Computed values

| compound | symmetry | case | method | result | measured |
|---|---|---|---|---|---|
| YSc2InN4 | I-4m2 | - | PET-OMat-S (machine-learned potential) | lowest zone-center optical phonon frequency (negative if imaginary) 116.5 cm-1 | - |
| CuSbF2Cl2 | Pmn21 | - | PBE+D3(BJ) | E_f -1.2 eV atom⁻¹ | - |
| TlNbO4 | Cmmm, orthorhombic | - | PBEsol | compression modulus 155 GPa | - |
| B2 NiAl | Pm-3m | +1.5% biaxial strain in the (111) plane | LDA | electronic DOS in a window of about ±0.2 eV centered on the Fermi energy 0.405 states/eV per atom; average Fermi velocity 7.136 10⁵ m/s; ΔE vs. the undeformed cell 6.603 meV per atom; average in-plane stress (tensile positive) 5.935 GPa | - |
| cassiterite (tin dioxide) | - | - | PBE | compression modulus 171 GPa | bulk modulus 212.3 GPa (rutile) |
| In3Sn | C2/m, monoclinic | - | PBEsol | average Fermi velocity 10.39 10⁵ m/s | - |
| CaZrMn2Co2 | Imm2, orthorhombic | -1% biaxial strain in the (001) plane | PBEsol | electronic DOS in a window of about ±0.2 eV centered on the Fermi energy 1.081 states/eV per atom; spin polarization near E_F -14.16 %; max. atomic spin moment m_s 1.953 μB; ΔE vs. the undeformed cell 1.388 meV per atom; average in-plane stress (tensile positive) -1.431 GPa | - |
| TiWO5 | Pmn21, orthorhombic | - | MACE-MPA-0 (machine-learned potential) | cell volume per atom 14 Å^3/atom | - |